{"formula": "NaCuSe", "sg": "P4/nmm", "xc": "HSE06+SOC", "intrinsic carrier concentration ni at T = 600 K [cm^-3]": 2.6e+14, "intrinsic carrier concentration ni at T = 900 K [cm^-3]": 2.5e+16}
{"formula": "Ta2FePtSn2", "sg": "I-42d", "xc": "HSE06+SOC", "intrinsic carrier concentration ni at T = 900 K [cm^-3]": 8.4e+16}
{"formula": "MgCd2Se3", "sg": "Imm2", "xc": "r2SCAN+SOC", "intrinsic carrier concentration ni at T = 900 K [cm^-3]": 1.1e+15}
{"formula": "ordered Ba0.5Sr0.5Te2", "sg": "P4/nbm", "xc": "r2SCAN+SOC", "remark": "The undoped crystal's own electrons and holes change the coefficient by 10 μV/K or more up to 10¹⁸ per cm³ at 600 K and up to 10¹⁹ at 900 K, and the second set's often at heavier doping and lower temperature too. Those values hang on the gap, and on giving electrons and holes the same relaxation time. r2SCAN usually makes a gap too narrow. HSE06 gives these bands a gap of 0.94 eV", "intrinsic carrier concentration ni at T = 300 K [cm^-3]": 2.7e+14, "intrinsic carrier concentration ni at T = 600 K [cm^-3]": 2.8e+17, "intrinsic carrier concentration ni at T = 900 K [cm^-3]": 3.9e+18}
{"formula": "luzonite-type In0.25Ga0.75As", "xc": "HSE06+SOC", "intrinsic carrier concentration ni at T = 600 K [cm^-3]": 1.2e+15, "intrinsic carrier concentration ni at T = 900 K [cm^-3]": 4.5e+16}
{"formula": "2H-MoTe2", "sg": "P63/mmc", "xc": "r2SCAN+SOC", "remark": "The undoped crystal's own electrons and holes change the coefficient by 10 μV/K or more up to 10¹⁹ per cm³ at 900 K, and the second set's often at heavier doping and lower temperature too. Those values, of which some even have their sign reversed, hang on the gap, and on giving electrons and holes the same relaxation time. r2SCAN usually makes a gap too narrow. HSE06 gives these bands a gap of 1.15 eV", "intrinsic carrier concentration ni at T = 600 K [cm^-3]": 4.8e+16, "intrinsic carrier concentration ni at T = 900 K [cm^-3]": 1.8e+18}
{"formula": "SrCd2P2", "sg": "P-3m1", "xc": "HSE06+SOC", "intrinsic carrier concentration ni at T = 900 K [cm^-3]": 2.7e+15}
{"formula": "Tl3SbS3", "sg": "R3m", "xc": "r2SCAN+SOC", "remark": "The undoped crystal's own electrons and holes change the coefficient by 10 μV/K or more up to 10¹⁸ per cm³ at 900 K, and the second set's often at heavier doping and lower temperature too. Those values hang on the gap, and on giving electrons and holes the same relaxation time. r2SCAN usually makes a gap too narrow. HSE06 gives these bands a gap of 1.58 eV", "intrinsic carrier concentration ni at T = 900 K [cm^-3]": 5.3e+16}
{"formula": "ordered ZrTe0.5S1.5", "sg": "C2/m", "xc": "HSE06+SOC", "intrinsic carrier concentration ni at T = 300 K [cm^-3]": 1.9e+16, "intrinsic carrier concentration ni at T = 600 K [cm^-3]": 2.4e+18, "intrinsic carrier concentration ni at T = 900 K [cm^-3]": 1.5e+19}
{"formula": "Ca2ZnP2", "sg": "Cmc2_1", "xc": "HSE06+SOC", "intrinsic carrier concentration ni at T = 900 K [cm^-3]": 1.5e+15}
{"formula": "BaSr3Ge2", "sg": "Pmc21", "xc": "r2SCAN+SOC", "remark": "The undoped crystal's own electrons and holes change the coefficient by 10 μV/K or more up to 10¹⁸ per cm³ at 600 K and up to 10¹⁹ at 900 K, and the second set's often at heavier doping and lower temperature too. Those values, of which some even have their sign reversed, hang on the gap, and on giving electrons and holes the same relaxation time. r2SCAN usually makes a gap too narrow. HSE06 gives these bands a gap of 0.54 eV", "intrinsic carrier concentration ni at T = 300 K [cm^-3]": 5.4e+15, "intrinsic carrier concentration ni at T = 600 K [cm^-3]": 6.7e+17, "intrinsic carrier concentration ni at T = 900 K [cm^-3]": 5.8e+18}
{"formula": "YbZn2As2", "sg": "P-3m1", "xc": "r2SCAN+SOC", "remark": "The undoped crystal's own electrons and holes change the coefficient by 10 μV/K or more up to 10²¹ per cm³ at 300 K, up to 10²¹ at 600 K and up to 10²¹ at 900 K, and the second set's often at heavier doping and lower temperature too. Those values, of which some even have their sign reversed, hang on the overlap, and on giving electrons and holes the same relaxation time. r2SCAN can close a real gap. HSE06 gives these bands a gap of 0.55 eV; The holes are so heavy that they may hop rather than move in bands, which the calculation assumes", "intrinsic carrier concentration ni at T = 300 K [cm^-3]": 4.7e+20, "intrinsic carrier concentration ni at T = 600 K [cm^-3]": 8.7e+20, "intrinsic carrier concentration ni at T = 900 K [cm^-3]": 1.4e+21}